## Al(CH3CH(CH2)CH3)2F on Al/Ni-terminated NiAl(110)
rev-vdW-DF2 results
shortest interfacial Al–Ni bond, adsorbate Al to surface Ni: 2.53 Å
shortest aluminum-aluminum bond from adsorbate to surface: 2.98 Å
shortest interfacial F–Al bond, adsorbate F to surface Al: 1.86 Å
length of the longest Al-C bond within the adsorbed species: 2.00 Å
r_max(C–C), adsorbate-internal bonds: 1.54 Å
internal Al-F bond length of the adsorbate: 1.87 Å